Calculated properties

With r2SCAN+rVV10, we obtain for TiZrGe (P4/nmm, no. 129) (remark: doubtful: the average over energy may be far from the value at the Fermi level itself, and can even change the other way) a DOS within ~0.2 eV of EF of 0.783 states/eV per atom.
With MS-PBEl, we obtain for Mg2RuGa3 (R-3m, no. 166) (under biaxial strain of -1% in the (0001) plane) a DOS within ~0.2 eV of EF of 0.364 states/eV per atom, an E_strain of 2.253 meV atom⁻¹ and a mean in-plane stress (negative in compression) of -2.376 GPa.
With MS0, we obtain for Ca2LaInN (P4/mmm, no. 123) a DOS within ~0.2 eV of EF of 0.780 states/eV per atom.
Calculations on ScHfIr2 (P4/mmm, no. 123) with GGA-PBEsol yield a DOS within ~0.2 eV of EF of 0.439 states/eV per atom, an average Fermi velocity of 5.345 10⁵ m/s, an orientationally averaged unscreened plasma frequency of 5.465 eV, a ħω_p,ab of 4.021 eV, a Drude plasma energy ħω_p along the c axis of 7.567 eV and a product of resistivity and electron mean free path, averaged over directions of 11.64 10⁻¹⁶ Ω m².
Calculations on Heusler Co2FeSn (Fm-3m, no. 225) with HSE yield a DOS within ~0.2 eV of EF of 0.159 states/eV per atom, a near-EF spin polarization of 46.22 % and a highest spin magnetic moment among all atomic sites of 3.362 Bohr magnetons.
With optB88-vdW, we obtain for MoTa2W3 (Cmm2) a DOS within ~0.2 eV of EF of 0.531 states/eV per atom.
Calculations on CaCuCN (P4/nmm) with HISS yield a DOS within ~0.2 eV of EF of 0.281 states/eV per atom.
Calculations on CoPt8 (I4/mmm, no. 139) (under 5 GPa) with mBEEF yield a DOS within ~0.2 eV of EF of 1.022 states/eV per atom, a near-EF spin polarization of -14.40 % and a highest spin magnetic moment among all atomic sites of 2.312 Bohr magnetons.